Computed values

La2RuPdC (P4/mmm) | r2SCAN | hyperbolic bandwidth: 0.00 eV | ⟨ε$_2$^inter⟩ (800–2500 nm): 22
CaIrZnIn (Cmc2$_1$) | r2SCAN | hyperbolic bandwidth: 0.00 eV | ⟨ε$_2$^inter⟩ (800–2500 nm): 38
PdAuSb (I4mm) | r2SCAN | hyperbolic bandwidth: 0.00 eV | ⟨ε$_2$^inter⟩ (800–2500 nm): 27
VCo$_9$Al$_2$ (P4/mmm) | r2SCAN | hyperbolic bandwidth: 0.00 eV | ⟨ε$_2$^inter⟩ (800–2500 nm): 54